{"compound": "LaCo₂GeC(112)", "space_group": "Cmcm", "method": "r²SCAN", "surface energy per unit area [J/m²]": 1.23}
{"compound": "Fe7Ni2", "space_group": "P-3m1", "system": "(12-33) surface", "method": "r²SCAN", "surface energy per unit area [J/m²]": 2.55}
{"compound": "Hg₂I₃Br(010)", "space_group": "Cm", "method": "r²SCAN+rVV10", "surface energy per unit area [J/m²]": 0.16}
{"compound": "Ag₈Hg₃Sn₄NbSe₁₆(1̄11)", "space_group": "P1", "method": "r²SCAN+rVV10", "remark": "perhaps lowered by a distortion", "surface energy per unit area [J/m²]": 0.27}
{"compound": "Sc3Ag4Al4", "space_group": "Immm", "system": "(105) surface", "method": "r²SCAN", "surface energy per unit area [J/m²]": 1.27}
{"compound": "CaF2-type CoSi₂(110)", "system": "spin-paired calculation", "method": "GGA-PBEsol", "surface energy per unit area [J/m²]": 2.01}
{"compound": "V₆MnGa(112̄3)", "space_group": "R3̄m", "method": "r²SCAN", "surface energy per unit area [J/m²]": 2.54}
{"compound": "WSi(201)", "space_group": "P2₁3", "method": "r²SCAN", "surface energy per unit area [J/m²]": 2.57}
{"compound": "Al₃₁BSb₁₆P₁₆(301̄)", "space_group": "C2", "method": "r²SCAN", "surface energy per unit area [J/m²]": 0.79}
{"compound": "Hf₂CN(011̄8)", "space_group": "R3̄m", "method": "r²SCAN", "surface energy per unit area [J/m²]": 1.77}
{"compound": "Gd2Ni2O5", "space_group": "P4/mmm", "system": "(103) surface", "method": "r²SCAN+U", "remark": "perhaps lowered by a distortion", "surface energy per unit area [J/m²]": 0.60}
{"compound": "SnIrO₄(310)", "space_group": "Cmmm", "method": "r²SCAN", "surface energy per unit area [J/m²]": 1.56}
{"compound": "LaGe2", "space_group": "Cmcm", "system": "(021) surface", "method": "r²SCAN", "surface energy per unit area [J/m²]": 0.49}
{"compound": "W₂O₅(010)", "space_group": "Cmmm", "method": "r²SCAN", "remark": "perhaps lowered by a distortion", "surface energy per unit area [J/m²]": 0.99}
{"compound": "TlTeF₅(001)", "space_group": "Pnma", "method": "r²SCAN+rVV10", "surface energy per unit area [J/m²]": 0.24}
{"compound": "Y₄Co₃Ga₁₆(102)", "space_group": "P4/mmm", "system": "spin-paired calculation", "method": "r²SCAN", "surface energy per unit area [J/m²]": 1.34}